DFT (r2SCAN) run on GaN, Al-on-Ga substitution next to a F-on-N substitution (Al_Ga–F_N), charge 0 (remark: such values missed their lab check, which had only other elements) finished: initial-state Ga 2p binding-energy shift from the perfect crystal (one atom 2.8 Å from the defect's centre) = 0.71 eV, initial-state Ga 2p binding-energy shift from the perfect crystal (mean over 2 atoms 2.9 Å from the defect's centre) = 0.07 eV, initial-state Ga 2p binding-energy shift from the perfect crystal (one atom 3.0 Å from the defect's centre) = -0.16 eV, initial-state Ga 2p binding-energy shift from the perfect crystal (one atom 3.5 Å from the defect's centre) = -0.06 eV, initial-state Ga 2p binding-energy shift from the perfect crystal (one atom 3.7 Å from the defect's centre) = 0.07 eV, initial-state Ga 2p binding-energy shift from the perfect crystal (one atom 3.8 Å from the defect's centre) = 0.13 eV